First-principles data

Formula; Space group; Case; Method; Remark; Result
wurtzite-stannite CdCu2GeS4; Pmn21; point defect Br_S (site 2 of 3), dopant: Br, 6.25%; DFT-PBEsol; -; "lattice constant a 7.648 angstrom; unit-cell parameter b 6.519 angstrom; c 6.347 angstrom; average distance from the dopant site to its 4 nearest neighbors 2.626 angstrom; volumetric strain based on volume per atom 2.242 %"
SnSTe; P3m1; point defect Ga_Sn (site 2 of 4), dopant: Ga, 8.33%; DFT (LDA); -; N(E) within ~0.4 eV of EF 0.325 states/eV per atom
GaAl3As4; P-43m; -; DFT-PBE; -; "polycrystalline shear wave velocity 3.178 km s⁻¹; Debye temperature from elastic constants 366.1 K"
TaTiVC3; I4mm; -; PET-OMAD-S (machine-learned potential); -; "Voigt–Reuss–Hill shear modulus 174.6 GPa; aggregate Young's modulus Y (VRH) 433.4 GPa; elastic modulus C11 509.0 GPa; elastic modulus C12 213.0 GPa; elastic modulus C13 113.0 GPa; elastic modulus C33 614.7 GPa"
Zn3CdTe4; P3m1; point defect Cd_i[0], 32-atom cell, μi = μi(pure element); DFT-PBEsol; -; formation energy 1.78 eV
TiAlHf2C4; Pmmm; -; DFT-PBE; -; N(E) within ~0.4 eV of EF 0.286 states/eV per atom
γ-CuTi; P4/nmm; (100) face, d_slab = 9.4 Å; DFT-PBEsol; -; vacuum work function 3.67 eV
Li3Na5O4; P-43m; -; DFT-PBE; doubtful: the cell and its end members may not have kept one structure; mixing energy relative to Li2O and Na2O in the Fm-3m structure 115.9 meV per atom